{"formula": "cotunnite-type calcium dihydride", "sg": "Pnma, no. 62", "xc": "revTPSS", "heat of formation [eV/atom]": -0.68, "lab value": "formation enthalpy = -186.2 kJ/mol (298 K)"}
{"formula": "CsTa3O6(SeO3)2", "sg": "P-3m1", "xc": "vdW-DF3-opt2", "heat of formation [eV/atom]": -2.29}